First-principles data

Q: What does HSE06 give for SrHgO₂ in R-3m, #166?
A: The calculated E_g^dir is 4.20 eV.